Calculated properties

Q: What does HSE12s give for tin-site zinc in L12 Pt3Sn in #221 (25% Zn-doped)?
A: The DOS near EF (about ±0.4 eV) is 0.420 states/eV per atom.

Q: What does SOGGA11 give for neutral interstitial oxygen in YCu7O12 in #204 (40-site supercell)?
A: The DOS near EF (about ±0.4 eV) is 0.410 states/eV per atom.

Q: What does rVV10 give for VWRhPt in #47?
A: The DOS near EF (about ±0.4 eV) is 0.659 states/eV per atom.

Q: What does HISS give for a neutral Pt vacancy (next to 4 Pt, 4 Ta and 4 Zn) in TaPt4Zn3 in P4/mmm (32-atom cell)?
A: The DOS near EF (about ±0.4 eV) is 0.272 states/eV per atom.

Q: What does HSE12s give for tungsten-site molybdenum in BaW4O12 in #229 (1-in-8 replacement)?
A: The DOS near EF (about ±0.4 eV) is 0.155 states/eV per atom.

Task: estimate the r²SCAN+SOC result for Pb substituting for Ga in Mg14InGa in P4/mmm (1 in 4) (remark: doubtful).
Answer: DOS near EF (about ±0.4 eV) 0.350 states/eV per atom

Task: estimate the r2SCAN result for gallium-site lithium (4-fold site) in Ca2AgGa3Ge4 in #21 (1-in-9 replacement).
Answer: DOS near EF (about ±0.4 eV) 0.257 states/eV per atom

Task: estimate the HSE06 result for aluminum-site cadmium (site 6 of 10) in AgAl5 in #156 (1-in-40 replacement).
Answer: DOS near EF (about ±0.4 eV) 0.319 states/eV per atom

Q: What does SOGGA give for Bi3Sb2S in #12?
A: The DOS near EF (about ±0.4 eV) is 0.435 states/eV per atom.

Task: estimate the r2SCAN result for neutral interstitial boron in IrAu2Zn5 in #12 (32-site supercell).
Answer: DOS near EF (about ±0.4 eV) 0.258 states/eV per atom

Task: estimate the PBEsol result for YGa2Sb in #123.
Answer: DOS near EF (about ±0.4 eV) 0.363 states/eV per atom

Q: What does r2SCAN give for the (10-10) Mg2NiSi surface in #194 (10.6 Å thick layer)?
A: The DOS near EF (about ±0.4 eV) is 0.333 states/eV per atom.

Task: estimate the SOGGA result for indium-site gallium in Mn3Pd4In in #139 (1-in-4 replacement).
Answer: DOS near EF (about ±0.4 eV) 0.405 states/eV per atom, spin polarisation near the Fermi level 0.52 %, cell spin magnetic moment 0.111 μB and largest atomic spin magnetic moment 3.798 μB

Q: What does AM05+SOC give for silver-site tin in L12 Pt3Ag (1-in-8 replacement)?
A: The DOS near EF (about ±0.4 eV) is 0.906 states/eV per atom.

Q: What does LDA give for Sc3HfZr2Ir6 in #65?
A: The DOS near EF (about ±0.4 eV) is 0.606 states/eV per atom.

Q: What does LDA give for a neutral titanium-on-antimony antisite defect (next to 10 Ti) in Ti10PdSb5 in #5 (32-site supercell)?
A: The DOS near EF (about ±0.4 eV) is 1.091 states/eV per atom.

Task: estimate the r²SCAN+SOC result for a neutral vacant titanium site (site 1 of 2) in HfZr2Ti2N5 in #107 (50-site supercell).
Answer: DOS near EF (about ±0.4 eV) 0.348 states/eV per atom

Task: estimate the LDA result for a neutral C interstitial in TaFePt14 in P4/mmm (32-atom cell).
Answer: DOS near EF (about ±0.4 eV) 0.897 states/eV per atom, spin polarisation near the Fermi level -4.10 %, cell spin magnetic moment 8.269 μB and largest atomic spin magnetic moment 3.195 μB

Q: What does LAK give for SnGe4C in Cm?
A: The DOS near EF (about ±0.4 eV) is 0.093 states/eV per atom.

Task: estimate the BEEF-vdW result for Zn substituting for Ti in Ti2Ag in I4/mmm (1 in 18).
Answer: DOS near EF (about ±0.4 eV) 0.793 states/eV per atom

Task: estimate the mBEEF result for triiron silicide (Fe3Si) in #225.
Answer: DOS near EF (about ±0.4 eV) 0.736 states/eV per atom and spin polarisation near the Fermi level -15.74 %

Q: What does PBEsol give for Y substituting for Ta in Ta4N5 in I4/m (1 in 16)?
A: The DOS near EF (about ±0.4 eV) is 0.208 states/eV per atom.

Q: What does HSE06 give for a neutral phosphorus-on-arsenic antisite defect in HfZrAsP in #164 (32-site supercell)?
A: The DOS near EF (about ±0.4 eV) is 0.222 states/eV per atom.

Task: estimate the TASK result for Al5S6 in #12.
Answer: DOS near EF (about ±0.4 eV) 0.221 states/eV per atom

Q: What does BEEF-vdW give for La3InSn3 in #2?
A: The DOS near EF (about ±0.4 eV) is 0.757 states/eV per atom.

Task: estimate the PBEsol result for yttrium-site lanthanum (next to 2 As and 4 Se) in Y4AsSe3 in #139 (1-in-16 replacement).
Answer: DOS near EF (about ±0.4 eV) 0.418 states/eV per atom

Q: What does PBEsol give for Mo2Co2Ni3Si8 in R3m?
A: The DOS near EF (about ±0.4 eV) is 0.450 states/eV per atom.

Task: estimate the r2SCAN result for a neutral vacant palladium site in PdCd in #123 (32-site supercell).
Answer: DOS near EF (about ±0.4 eV) 0.289 states/eV per atom

Q: What does r2SCAN give for a neutral P vacancy in TaNi4P2 in P42/mnm (28-atom cell)?
A: The DOS near EF (about ±0.4 eV) is 0.721 states/eV per atom.

Q: What does PBEsol give for a neutral tin-on-magnesium antisite defect in MgLaSn in #194 (36-site supercell)?
A: The DOS near EF (about ±0.4 eV) is 0.416 states/eV per atom.

Task: estimate the r²SCAN+rVV10 result for Fe4AlSi3 in #123.
Answer: DOS near EF (about ±0.4 eV) 0.451 states/eV per atom

Task: estimate the r2SCAN result for palladium-site platinum (next to 8 Zr) in ordered Hf0.5Zr1.5Pd in #99 (1-in-8 replacement).
Answer: DOS near EF (about ±0.4 eV) 0.645 states/eV per atom